r2SCAN on r2SCAN+rVV10 geometries gives (Si_Hf, V_O) defect pair at the 180° domain wall parallel to (010) in the polar orthorhombic Pca2₁ phase of Hf0.5Zr0.5O2 (with the tetragonal pattern reversed and the polar layers in register, which is locally Pbca, cations ordered in planes that alternate along c, charge 0, defect at (0, 0, 0) and (0.25, -0.25, -0.25) of the non-polar parent's cell, 3-fold O site, one defect per 53 Å² of wall) (remark: not checked against measurements; the defect partly reverses its neighbours) a domain-wall binding energy of the defect (positive = bound) of -0.073 eV and a magnitude of the defect energy difference between the two domains of 0.064 eV.